Simulation summary

PBEsol run on Ni9Pd2Pt (No. 123), on the lattice of Fe2PtNi9 finished: theoretical band gap Eg = 0.00 eV
HSE06 run on CaCo2GaY (No. 44) finished: average DOS within approximately ±0.2 eV of the Fermi level = 0.481 states/eV per atom
BEEF-vdW run on AlB2-type chromium diboride (No. 191), +3% biaxial strain in the (0001) plane (remark: doubtful; without LO-TO splitting) finished: ω_max(Γ) = 814 cm^-1
PBEsol+SOC run on MgNiO2 (No. 47) finished: magnetization M = 0.00 Bohr magnetons per atom